{"compound": "Tl3NbS4", "space_group": "I-43m", "method": "DFT-r2SCAN", "high-frequency dielectric constant ε_∞ (r2SCAN)": 6.41}
{"compound": "ordered CuAlTe0.5Se1.5", "space_group": "C2", "method": "DFT-r2SCAN", "theoretical density [g/cc]": 4.94, "energy relative to the most stable decomposition products [meV atom⁻¹]": 16, "atomization energy per atom [eV/atom]": 3.76}
{"compound": "HgGeTeO6", "space_group": "P312", "method": "DFT-HSE06", "cell volume per atom [Å3/atom]": 12.4}
{"compound": "GeSbTe3", "space_group": "R3m", "method": "Eliashberg theory (on r2SCAN's linear response, with PBEsol's spin-orbit correction)", "r2SCAN electronic specific heat coefficient γ, including any spin-orbit correction [mJ/(mol K²)]": 9.28, "T_c (anisotropic Eliashberg, r2SCAN, any SOC correction included) [K]": 1.2, "λ": 0.59, "superconducting transition temperature from isotropic Eliashberg theory [K]": 1.1, "clean-limit London penetration depth (r2SCAN, with any spin-orbit correction) [nm]": 71, "clean-limit coherence length (r2SCAN, with any SOC correction) [nm]": 434}
{"compound": "MgIn2Se2S2", "space_group": "R-3m", "method": "r2SCAN+rVV10", "shear modulus μ [GPa]": 17, "tensile modulus [GPa]": 43}
{"compound": "Y2Zn15Ga2", "space_group": "R-3m", "method": "DFT-r2SCAN", "incompressibility [GPa]": 93}
{"compound": "Cu2ZnSiSe2S2", "space_group": "P1", "system": "temperature: 600, bands: hse06, carriers: holes, doping: 19", "method": "strained cells' levels (r2SCAN, without spin-orbit coupling)", "deformation potential constant for holes [eV]": 1.3}
{"compound": "holmium oxysulfate (Ho2O2(SO4))", "space_group": "C2/c", "method": "DFT-HSE06", "κ_L along the highest-κ_L direction (BTE, HSE06, 300 K) [W/mK]": 4.31}
{"compound": "ZnGaPS", "space_group": "R3m", "method": "DFT-r2SCAN", "calculated min. direct gap [eV]": 2.36}
{"compound": "MgAl2Te4", "space_group": "I-4", "method": "strained cells' stresses (r2SCAN+rVV10)", "longitudinal elastic constant supplied to AMSET [GPa]": 55}
{"compound": "MgCr2Se4", "space_group": "Fd-3m", "system": "(100) surface", "method": "DFT-r2SCAN", "surface energy σ [J/m²]": 0.65}
{"compound": "MgMn2Sb2", "space_group": "P-3m1", "method": "DFT-r2SCAN", "incompressibility [GPa]": 50}
{"compound": "molybdenum digermanide (MoGe2)", "space_group": "Pnma", "system": "(102) surface plane", "method": "DFT-r2SCAN", "E_vac − E_F [eV]": 4.47}
{"compound": "(061) Ca3Au2Bi2 surface", "space_group": "Cmmm", "method": "DFT-PBEsol", "E_vac − E_F [eV]": 3.55}
{"compound": "gamma-Ca2SiO4", "space_group": "Pnma", "system": "(121) surface", "method": "DFT-r2SCAN", "surface energy σ [J/m²]": 1.19}
{"compound": "NdCu3S3", "space_group": "P-31m", "method": "DFT-HSE06", "theoretical density [g/cc]": 5.49, "energy relative to the most stable decomposition products [meV atom⁻¹]": 7}
{"compound": "LiHfS2", "space_group": "R3m", "method": "r2SCAN+rVV10", "plasma energy along the a direction [eV]": 5.21, "plasma frequency ω_p along b [eV]": 5.21, "ħω_p,c [eV]": 1.18, "intraband plasma frequency maximised over crystal directions [eV]": 5.21}
{"compound": "Ho2IrCu", "space_group": "P2_1/m", "method": "DFT-r2SCAN", "remark": "4f levels left out", "calculated bandgap energy [eV]": 0.00}
{"compound": "ordered Cd0.5Zn0.5Se0.5S0.5", "space_group": "R3m", "method": "Boltzmann equation in r2SCAN+rVV10", "fraction of the phonon thermal conductivity carried by interband tunneling at 300 K (r2SCAN BTE) [%]": 0.79, "max-to-min anisotropy ratio of the phonon thermal conductivity at 300 K from r²SCAN BTE calculations": 1.12, "κ_lat along the lowest-conductivity axis (T = 300 K, BTE, r²SCAN) [W/mK]": 8.99, "mean relative phonon linewidth at 300 K (BTE, r2SCAN) [%]": 1.21, "directionally averaged lattice thermal conductivity κ_L at 300 K from the r2SCAN phonon BTE [W/mK]": 9.71}
{"compound": "(30-32) V2AlB6 surface", "space_group": "P6/mmm", "method": "DFT-r2SCAN", "surface energy σ [J/m²]": 2.17}
{"compound": "tin ditelluride (SnTe2)", "space_group": "R-3m", "method": "optB86b-vdW", "calculated bandgap energy [eV]": 0.00}
{"compound": "Ge2Te3", "space_group": "P1", "method": "r2SCAN+D4", "shear modulus μ [GPa]": 7, "tensile modulus [GPa]": 18}
{"compound": "Ni3ZnC", "space_group": "Pm-3m", "method": "DFT-PBEsol", "cell volume per atom [Å3/atom]": 10.3}
{"compound": "YPdGe2", "space_group": "Immm", "method": "DFT-r2SCAN", "shear modulus μ [GPa]": 50, "tensile modulus [GPa]": 129}